Computed values

Compound; Space group; System; Theory; Remark; Result
famatinite-type Cu3SbSe4; -; r2SCAN structure; PBEsol + Boltzmann transport with a constant mean free path; not checked against measurements; "Δρ⊥/ρ0 (orbital, averaged over three axes, Bλ = 100 T·nm) 2.2 %; Δρ⊥/ρ0 (orbital, averaged over three axes, Bλ = 1000 T·nm) 63 %; longitudinal orbital MR (three-axis average, field × mean free path = 100 T nm) 2.1 %; longitudinal orbital MR (three-axis average, field × mean free path = 1000 T nm) 36 %"
a free-standing (111) film of 5 cation layers cut from polar orthorhombic (Pca21) ZrO2; -; polar axis c, with 2 × (F⁻ added on the positive face and O replaced by F on the negative face) per 46 Å² cell; r2SCAN on r2SCAN+rVV10 geometries; "not checked against measurements; includes the effect of the field from its faces' net charge"; "surface excess energy per unit area, averaged over the top and bottom surfaces and referenced to the crystal and free HF and H2O at 0 K 0.323 J m⁻²; energy above the monoclinic bulk (space group P21/c), with HF and H2O referenced to the free molecules at 0 K 142.3 meV per cation; reaction energy per pair of surface charges added to the bare film, consuming HF and releasing H2O (negative = favorable) -2.928 eV"
adsorbed SiBrI3 on Si-terminated Mo3Si(110); -; -; rev-vdW-DF2; this method missed its lab check; "adsorption energy ΔE_ads (exothermic negative) -2.49 eV; formation energy ΔEf with respect to gaseous HBr, SiH4, HI and H2 -5.23 eV"
solid Co(C9H15O2)3 (C9H15O2 has SMILES CCCCC(C(C)=O)=C(C)[O-]); -; molecular crystal, space group P-1, 2 formula units per primitive cell; rev-vdW-DF2; "this method missed its lab check on differences between like compounds; melting and decomposition are ignored; this method overstates metal-organics' vapor pressures, on average over tenfold; a very soft mode may overstate the entropy and pressure; this functional's sublimation energies depend on the pseudopotentials"; "decimal logarithm of the saturated vapour pressure in Pa at 25 °C -13.0; decimal logarithm of the saturated vapour pressure in Pa at 200 °C -0.1; decimal logarithm of the saturated vapour pressure in Pa at 250 °C 1.9; decimal logarithm of the saturated vapour pressure in Pa at 300 °C 3.7; T_sub(P_vap = 1 Torr) 528 K"
*SiH2F2 → *SiHF2 + *H over Mo(110); -; -; harmonic transition-state theory on rev-vdW-DF2; "this method missed its lab check on barriers; it probably has a faster way to split"; "log10(kf/s⁻¹) at 200 °C 12.9; log10(kf/s⁻¹) at 300 °C 12.9; log10(kf/s⁻¹) at 400 °C 12.9; log10 of the site-normalized backward rate constant in s⁻¹ at unit coverages, 300 °C 10.4; base-10 logarithm of the reactive sticking coefficient at 300 °C 0.0"
Sr-site-substituted SrTiO3 in the perovskite structure (1 Ba per 4 f.u.); -; (110) film at +2% biaxial strain, space group Pm; r2SCAN+rVV10; "not checked against measurements; for one orientation of the dopants"; "average Ba bond length 2.820 Å; min. Ba bond length 2.749 Å; effective coordination number (ECN) of barium 11.8; maximum atomic displacement of Ba relative to its ideal position 0.10 Å; average Sr bond length 2.781 Å; min. Sr bond length 2.665 Å"
iridium; Fm-3m, #225; isolated [111] nanowire with a diameter of 0.44 nm, made, 7 atoms per repeat; r²SCAN; "magnetic here, unlike the bulk, perhaps spuriously; another spin state competes"; electronic DOS per atom at the Fermi energy (smearing applied, Fermi energy in the bandgap) 0.201 states/(eV atom)
tetragonal (P42/nmc) phase of ZrO2 doped with Er on 6.25% of cation sites, with 1.56% of the O sites vacant for charge compensation; -; clamped to the polar phase's (111) plane at -2% biaxial strain, in its own lowest orientation, one quasi-random Zr30Er2O63 cell; r2SCAN+rVV10; -; "mean Bader charge on Er atoms 2.23 e; mean Bader charge on Zr atoms 2.69 e; mean Bader charge on O atoms -1.35 e"
amorphous In-Ga oxide (In:Ga = 1:1); -; "O atom (bonded to 2 In and 1 Ga; 3.76 Å from the defect) at an O vacancy (charge +2; the missing O was bonded to 2 In and 1 Ga; nearest metals In at 2.2 Å, In at 2.4 Å, Ga at 2.8 Å, Ga at 3.1 Å and Ga at 3.4 Å)"; LAK on r2SCAN geometries; "such values missed their lab check; a learned potential made the glass; includes a lasting rearrangement of the glass"; ¹⁷O C_Q 5.24 MHz
amorphous InGaZnO4 (cooled at 3 K/ps); -; "Zn atom (bonded to 5 O; 3.35 Å from the defect) at an O vacancy holding one H (charge -1; as H on metal; the missing O was bonded to 2 In and 1 Ga; nearest metals Ga at 1.7 Å, In at 1.8 Å, In at 2.2 Å, Ga at 3.3 Å and Zn at 3.5 Å)"; r²SCAN; "such values missed their lab check; a learned potential made the glass; it may ionize in a larger cell; metals trap two of the electrons, and in HSE06 such forms are almost never as stable as charge +1"; "zinc-67 quadrupolar coupling C_Q -18.5 MHz; EFG asymmetry parameter η 0.84"
bare (110) face of NiAl; -; "surface Ni atom (bonded to 6 Al and 3 Ni, and to S of the adsorbate; 0.2 Å below the adsorbate-free surface's top heavy atom) beside reacted SOCl2 (split into OS (on Al and Ni) and 2 × Cl (on Al and Ni)), coverage 1.08 per nm²"; r2SCAN ΔSCF on r2SCAN+rVV10 geometries; "its lab check passed, but had no case like this; other products may be lower"; "Ni 2p3/2 core-electron binding energy (CEBE) from EF on a scale anchored to one measured line 852.95 eV; binding energy offset of the nickel 2p3/2 photoemission peak from the substrate's own peak 0.07 eV; Ni 2p3/2 XPS shift due to initial-state effects, measured from the substrate's own peak 0.12 eV; ΔBE_final(Ni 2p3/2) vs. substrate peak -0.05 eV"
(Mg, Zr)-codoped w-GaN with Mg on 16.7% and Zr on 16.7% of cation sites; -; (0001) film at 0% biaxial strain, one quasi-random Ga32Mg8Zr8N48 cell, single domain; r²SCAN; not checked against measurements; "elastic stiffness coefficient c11 (Voigt notation) 280 GPa; elastic stiffness coefficient c12 (Voigt notation) 128 GPa; elastic stiffness coefficient c13 (Voigt notation) 108 GPa; elastic stiffness coefficient c33 (Voigt notation) 245 GPa; elastic stiffness coefficient c44 (Voigt notation) 78 GPa"
tetragonal rutile tin dioxide; -; As interstitial (As_i), in the lowest form on its migration path; r²SCAN; "depends on the cell's size; a rival form or path lies close; not checked against measurements"; "relaxation volume (charge state +3, electron reservoir at the VBM) 17.0 Å³; trace of the relaxation volume tensor for q = +3, EF at the CBM 42.7 Å³"
O at an interstitial site in amorphous In-Ga-Zn oxide (In:Ga:Zn = 4:1:1 at. ratio); -; at a site where it rests at charge 0 as a peroxide ion, with O bonded to Ga at 1.94 Å, Zn at 2.11 Å, In at 2.47 Å, and O bonded to In at 2.25 Å, In at 2.29 Å; HSE06 (relaxed in HSE06); "a learned potential made the glass; not checked against measurements, and a related check on crystals missed; one site in one model"; "(0/−1) charge transition level below the CBM 0.82 eV; (−1/−2) charge transition level below the CBM 0.66 eV; (0/−2) charge transition level above the VBM 1.56 eV; (0/−1) charge transition level above the VBM 1.47 eV; (−1/−2) charge transition level above the VBM 1.64 eV"
amorphous mixed oxide of indium, gallium and zinc in the atomic proportions 5:1:3; -; O atom (neighbours Zn at 2.01 Å (which has 4 O), In at 2.17 Å (6 O), Zn at 2.34 Å (5 O), In at 2.43 Å (6 O), In at 2.48 Å (6 O)), defect-free, quenched sample 2, rearranged to a lower form, 1 eV broadening, energy scale calibrated to ZnO's measured peak; r2SCAN with half a core hole; "not checked against measurements; a learned potential made the glass"; "O K-edge XAS peak cross-section (1st of 3 peaks) 1.12 Mb; σ_peak (O K-edge, 2nd of 3 peaks) 1.15 Mb; O K-edge XANES peak cross-section (peak 3 of 3) 0.43 Mb"
amorphous HfO2 with 6.7 OH per nm²; -; "reaction tBuCOOH → O2CtBu* + H* (by O-H scission; tBuCOOH = pivalic acid), 1.19 nm² cell"; r2SCAN+rVV10; "this method missed its lab check on barriers; a lower path may exist; an unconfirmed saddle; one patch of a glass that a learned potential made; other bonds change too"; "activation energy Ea referenced to the adsorbed state 0.13 eV; transition-state energy relative to the separated reactants -1.44 eV"